crystal; symmetry; system; theory; change of the net moment by a vacancy [μB]
Ba5BiO7; C2/m; neutral Ba vacancy; r²SCAN+rVV10; 0.72
VGd2O2Se2; C2/m, monoclinic; neutral vanadium monovacancy; r²SCAN; 2.27
Pt5LuSi; P4/mmm, tetragonal; neutral platinum monovacancy; r²SCAN; 0.00
3R-silver aluminium oxide; -; neutral oxygen monovacancy; r²SCAN; 0.00
La2PdGe; P21/m; neutral Pd vacancy; r²SCAN; 0.79
ZrCeC2; R-3m, rhombohedral; neutral carbon monovacancy; r²SCAN; 1.03
Sr5NaGeSe5; Cm, monoclinic; neutral selenium monovacancy; r²SCAN; 0.00
Ti3BiO6; P-1, triclinic; neutral oxygen monovacancy; r²SCAN; 0.00
In3AgTeSe4; P1, triclinic; neutral silver monovacancy; r²SCAN+rVV10; 1
ThCdSe3; Cmcm, orthorhombic; neutral selenium monovacancy; r²SCAN+rVV10; 0.00
Zr5Pd4CuSn5; Imm2; neutral Zr vacancy; r²SCAN; 0.00
Ir3Si2; P-3m1, trigonal; neutral iridium monovacancy; r²SCAN; 0.00